orthorhombic As<sub>2</sub>Si, free-standing 2D crystal, 1 layer
functional: rVV10
cleavage energy: 0.41 J/m2

CrRu<sub>3</sub> (space group P6<sub>3</sub>/mmc), (0001) surface plane, 10.6 Å film
functional: r2SCAN+rVV10
remark: doubtful: the cells may be in different spin or electronic states, so their differences needn't come from the stated change
work function: 4.79 eV

Cd2Hg2Se3Te (space group R3m), S substituting for Te, 1 in 4
functional: r²SCAN
lattice constant a: 4.409 Å
lattice constant c: 43.03 Å
mean distance from the doped site to its 4 nearest neighbours: 2.578 Å
change in volume per atom: -2.001 %

tetragonal IrV
functional: optB88-vdW
density of states within about 0.4 eV of the Fermi level: 1.060 states/eV per atom